Calculated properties

Compound; Space group; Theory; Energy above the convex hull [meV per atom]; Mass density [g/cm^3]
TlNpO₂(CO₃); P6₃/mmc, #194; r2SCAN+U; 0.0; 7.25